DFT results

1. amorphous In-Ga-Zn oxide (In:Ga:Zn = 1:3:2), O atom (bonded to 1 In, 1 Ga and 2 Zn at 1.86 to 2.24 Å), defect-free, quenched sample 6: r2SCAN meta-GGA (remark: such values missed their lab check; a learned potential made the glass) C_Q (e²qQ/h) of ¹⁷O 2.29 MHz, EFG asymmetry parameter η 0.65
2. amorphous In-Ga-Zn oxide (In:Ga:Zn = 10:1:1), O atom (bonded to 2 In and 1 Ga; 2.83 Å from the defect) at an O vacancy holding one H (charge +1; as H on metal; the missing O was bonded to 3 In and 1 Ga; nearest metals Ga at 1.9 Å, In at 2.3 Å, In at 2.5 Å, In at 2.8 Å and In at 3.5 Å): r2SCAN meta-GGA (remark: such values missed their lab check; a learned potential made the glass) C_Q (e²qQ/h) of ¹⁷O -3.29 MHz, EFG asymmetry parameter η 0.78
3. amorphous 2:3:1 indium-gallium-zinc oxide, O atom (bonded to 1 In, 1 Ga and 1 Zn; 2.69 Å from the defect) at interstitial H (charge -1; as a hydroxyl; nearest metals Zn at 2.4 Å, In at 2.5 Å, In at 2.5 Å, Ga at 2.7 Å and Ga at 2.7 Å): HSE06 on r2SCAN geometries (remark: such values missed their lab check; a learned potential made the glass; metals trap two of the electrons, and in HSE06 such forms are almost never as stable as charge +1) C_Q (e²qQ/h) of ¹⁷O 3.54 MHz
4. a-Ga-Zn-O (cation ratio Ga:Zn = 1:5), O atom (bonded to 1 Ga and 3 Zn at 1.84 to 2.09 Å), undefected host, quenched structure no. 6: HSE06 on r2SCAN geometries (remark: such values missed their lab check; a learned potential made the glass; the sign means little, as η is near 1) C_Q (e²qQ/h) of ¹⁷O 3.20 MHz
5. amorphous 3:1:1 indium-gallium-zinc oxide, O atom (bonded to 1 In, 1 Ga and 1 Zn; 3.39 Å from the defect) at an O vacancy holding one H (charge +1; as H on metal; the missing O was bonded to 4 In; nearest metals In at 2.1 Å, In at 2.3 Å, In at 2.3 Å, In at 2.5 Å and In at 3.1 Å): LAK on r2SCAN geometries (remark: such values missed their lab check; a learned potential made the glass) C_Q (e²qQ/h) of ¹⁷O 4.14 MHz
6. a-In-Zn-O (cation ratio In:Zn = 1:1), O atom (neighbours In at 2.02 Å (which has 5 O), In at 2.05 Å (5 O), Zn at 2.09 Å (5 O), Zn at 2.33 Å (5 O); 2.54 Å from the defect) at an O vacancy (charge +2; the missing O was bonded to 3 In and 1 Zn; nearest metals Zn at 1.8 Å, In at 2.5 Å, In at 2.7 Å, In at 2.7 Å and Zn at 3.0 Å): HSE06 on r2SCAN geometries (remark: such values missed their lab check; a learned potential made the glass; includes a lasting rearrangement of the glass) C_Q (e²qQ/h) of ¹⁷O 3.07 MHz, EFG asymmetry parameter η 0.59
7. a-In-Ga-O (cation ratio In:Ga = 2:1), O atom (bonded to 3 In; 2.94 Å from the defect) at an O vacancy (charge 0; the missing O was bonded to 2 In and 1 Ga; nearest metals In at 1.6 Å, Ga at 1.7 Å, In at 2.6 Å, In at 3.3 Å and In at 3.6 Å): HSE06 on r2SCAN geometries (remark: such values missed their lab check; a learned potential made the glass) C_Q (e²qQ/h) of ¹⁷O 5.90 MHz
8. amorphous 2:1:2 indium-gallium-zinc oxide, O atom (bonded to 3 In and 1 Zn; 3.40 Å from the defect) at an O vacancy with one H 2.1 Å away (charge -1; as H on metal; the missing O was bonded to 3 In and 1 Zn; the metals nearest to the vacant site are Zn at 1.7 Å, In at 1.7 Å, In at 2.1 Å, In at 2.6 Å and Zn at 3.6 Å): LAK on r2SCAN geometries (remark: such values missed their lab check; a learned potential made the glass; it may ionize in a larger cell; metals trap two of the electrons, and in HSE06 such forms are almost never as stable as charge +1) C_Q (e²qQ/h) of ¹⁷O -2.90 MHz
9. amorphous 1:4:1 indium-gallium-zinc oxide, O atom (bonded to 1 In and 2 Ga at 1.84 to 2.15 Å), undefected host, quenched structure no. 8: r2SCAN meta-GGA (remark: such values missed their lab check; a learned potential made the glass) C_Q (e²qQ/h) of ¹⁷O 6.36 MHz, EFG asymmetry parameter η 0.51
10. a-Ga-Zn-O (cation ratio Ga:Zn = 1:2), O atom (bonded to 1 Ga and 2 Zn; 3.44 Å from the defect) at an O vacancy with one H 3.9 Å away (charge -1; as H on metal; the missing O was bonded to 4 Zn; the metals nearest to the vacant site are Zn at 1.6 Å, Zn at 1.8 Å, Zn at 1.9 Å, Zn at 2.1 Å and Zn at 2.9 Å): LAK on r2SCAN geometries (remark: such values missed their lab check; a learned potential made the glass; it may ionize in a larger cell; metals trap two of the electrons, and in HSE06 such forms are almost never as stable as charge +1) C_Q (e²qQ/h) of ¹⁷O 3.70 MHz
11. a-In-Zn-O (cation ratio In:Zn = 1:2), O atom (bonded to 1 In and 3 Zn at 1.96 to 2.16 Å), undefected host, quenched structure no. 4: r2SCAN meta-GGA (remark: such values missed their lab check; a learned potential made the glass) C_Q (e²qQ/h) of ¹⁷O -1.68 MHz, EFG asymmetry parameter η 0.50
12. a-In-Zn-O (cation ratio In:Zn = 2:1), O atom (bonded to 3 In and 1 Zn; 3.20 Å from the defect) at an O vacancy with one H 3.1 Å away (charge -1; as H on metal; the missing O was bonded to 3 In; the metals nearest to the vacant site are In at 1.5 Å, In at 2.1 Å, In at 2.4 Å, Zn at 2.4 Å and In at 3.6 Å): r2SCAN meta-GGA (remark: such values missed their lab check; a learned potential made the glass; it may ionize in a larger cell; metals trap two of the electrons, and in HSE06 such forms are almost never as stable as charge +1; includes a lasting rearrangement of the glass) C_Q (e²qQ/h) of ¹⁷O -3.40 MHz, EFG asymmetry parameter η 0.40